DFT results

- wurtzite GaAs [P63mc]: HSE06 calculated min. direct gap 1.44 eV; vs lab value: GaAs (F-43m): band gap = 1.43 eV (bulk)
- Sr3Al3N5 [P-1]: r2SCAN calculated min. direct gap 2.89 eV
- orthorhombic perovskite YScO3: HSE06 calculated min. direct gap 6.37 eV, calculated band gap with SOC 6.37 eV, calculated density 4.95 g cm⁻³, energy relative to competing phases 30 meV per atom; vs lab value: density = 4.931 g/cm³ (perovskite, from unit-cell volume); YScO3 (phase not stated): band gap = 5.8 eV (film, co-sputtered on Ge)
- Ca2Pt3O8 [R-3m]: HSE06 calculated min. direct gap 3.15 eV, calculated density 7.74 g cm⁻³, energy relative to competing phases -52 meV per atom
- Sr6LaCr(BO3)6 [R-3]: HSE06 calculated min. direct gap 5.36 eV, calculated density 4.34 g cm⁻³, energy relative to competing phases -2 meV per atom
- GeSeS [P21/c]: HSE06 calculated min. direct gap 2.94 eV, calculated band gap with SOC 2.58 eV
- LiZnPS4 [I-4]: HSE06 calculated min. direct gap 4.31 eV
- ZnGe3Nb2O9 [Cm]: r2SCAN calculated min. direct gap 2.48 eV
- Ca2HgSe3 [Cc]: r2SCAN+rVV10 calculated min. direct gap 2.09 eV
- Y4Ti3SnO14 [R-3m]: HSE06 calculated min. direct gap 4.79 eV
- BaBeS2 [I-42d]: HSE06 calculated min. direct gap 3.09 eV, calculated band gap with SOC 3.09 eV, calculated density 4.00 g cm⁻³, energy relative to competing phases 140 meV per atom
- TcAlGe [I4mm]: HSE06 calculated min. direct gap 1.64 eV, calculated band gap with SOC 0.94 eV